monoclinic HfO2 [P21/c], Hf-site Rh, charge 0, spin 1/2, about C1 symmetry, nucleus: O with 1 Rh at 1.91 Å and 2 Hf at 2.09 to 2.16 Å, 1.91 Å from the atom with the most spin | r2SCAN on HSE06 geometries | ¹⁷O NQCC -5.61 MHz | spin-up minus spin-down electron count in the atom's Voronoi cell 0.108 electrons